Crystal & Symmetry & Case & Functional & Remark & Result \\
\hline
Rb2HOBr & P21/m, no. 11 & - & HISS & - & calculated band gap E_g 5.64 eV \\
ScRh6Ga5 & C2/m, no. 12 & zinc replacing gallium (site 3 of 3), 1 of 15 replaced & r2SCAN & - & density of states within about 0.4 eV of the Fermi energy 0.300 states/eV per atom \\
(100)-oriented Ti2Ni2Al surface & P4/mbm, no. 127 & t_film = 6.7 Å & HSE12s & - & calculated band gap E_g 0.00 eV \\
Ra2CaPtO6 & Fm-3m, no. 225 & nitrogen replacing oxygen, 1 of 24 replaced & r2SCAN & - & a-axis length 8.473 Å; mean nearest-neighbor distance d_NN of the dopant site 1.792 Å; volumetric strain based on volume per atom 0.204 % \\
TiNi2Cu & P4/mmm, no. 123 & neutral copper on the nickel site, 32-atom supercell & r2SCAN & - & density of states within about 0.4 eV of the Fermi energy 0.511 states/eV per atom \\
(110)-oriented V4CrMn3 surface & P4/mmm, no. 123 & t_film = 10.1 Å & PBEsol & - & density of states within about 0.2 eV of the Fermi energy 0.976 states/eV per atom \\
C40 chromium disilicide & P6222, no. 180 & copper replacing silicon, 1 of 18 replaced & LDA & doubtful: it includes the strain energy of another functional's geometry & substitution energy 1.06 eV \\
SrAg8Ga4 & P-1 & - & r2SCAN & - & a-axis length 5.295 Å; b 7.187 Å; c-axis length 7.188 Å \\
Pd2Au2Cu & C2/m & Cd substituting for Pd (next to 7 Au, 3 Cu and 2 Pd), 12.5% Cd & r2SCAN & - & a-axis length 8.862 Å; b 3.933 Å; c-axis length 8.920 Å; average distance from the dopant site to its 12 nearest neighbors 2.834 Å; volumetric strain based on volume per atom 1.369 % \\
TaMnNi3Rh3 & Amm2, no. 38 & - & LDA & - & density of states within about 0.4 eV of the Fermi energy 1.063 states/eV per atom; electron spin polarization in an energy window around E_F 19.48 %; maximum local spin moment 3.150 μ_B \\
Sc3GaN4 & C2/m & (010) surface, 7.8 Å film & PBEsol & - & E_surf 2.72 J/m2 \\
BaCaZn & I4mm, no. 107 & - & PET-OMAD-S (machine-learned potential) & - & min. optical phonon freq. at Γ (imag. as negative) 71.85 cm-1 \\
Ti2Nb2GaC3 & P63/mmc, no. 194 & - & BEEF-vdW & - & density of states within about 0.4 eV of the Fermi energy 0.456 states/eV per atom \\
CdSiPAs & I212121, no. 24 & bismuth replacing arsenic, doped with 6.25% bismuth & PBEsol & - & calculated widest DOS gap near the Fermi level E_F 0.984 eV; calculated E_LUMO − E_HOMO 0.984 eV \\
CsB3H3 & Fm-3m, no. 225 & silicon replacing boron, 1 of 24 replaced & MACE-MPA-0 (machine-learned potential) & doubtful: the cell's symmetry or starting geometry may have kept it from a lower structure & substitution energy 1.96 eV \\
Ca4Bi3SbO14 & C2/m, no. 12 & - & HSE06 & - & energy relative to the composition-weighted average of Ca2Bi2O7 and Ca2Sb2O7 in their Imma forms 9.307 meV atom⁻¹ \\